DFT results

Sc5Tl3 in P6_3/mcm was studied in PBE, where its density equals 7.16 g/cm^3, its cohesive energy equals 3.60 eV atom⁻¹ and its D(EF) equals 1.26 per eV per atom.
When F4Re (tetragonal) is measured, the density is 7.49 g/cm³ (298 K). F4Re in P2/c was studied in r²SCAN, where its density equals 5.91 g/cm^3 and its cohesive energy equals 4.34 eV atom⁻¹.
Within r²SCAN, Al3RhSc2 in Cmcm is found to have a density of 4.43 g/cm^3, an E_hull (compound itself excluded from the hull) of 27 meV/atom, a cohesive energy of 4.84 eV atom⁻¹ and a D(EF) of 0.69 per eV per atom.
Within r²SCAN+U, F3KV in P6_3/mmc is found to have a density of 3.32 g/cm^3.
LuHO in Pnma was studied in r²SCAN+rVV10, where its density equals 9.59 g/cm^3, its E_hull (compound itself excluded from the hull) equals 51 meV/atom and its cohesive energy equals 5.72 eV atom⁻¹.
LiCo2Sb6 in R-3 was studied in r²SCAN, where its density equals 7.38 g/cm^3, its E_hull (compound itself excluded from the hull) equals 113 meV/atom, its cohesive energy equals 3.04 eV atom⁻¹ and its D(EF) equals 0.26 per eV per atom.
Within r²SCAN, MgNi8 in I4/mmm is found to have a density of 8.25 g/cm^3, a cohesive energy of 4.32 eV atom⁻¹ and a D(EF) of 1.032 per eV per atom.
Within r²SCAN, elpasolite F6LuNaRb2 is found to have a density of 4.76 g/cm^3, an E_hull (compound itself excluded from the hull) of -13 meV/atom and a cohesive energy of 4.77 eV atom⁻¹.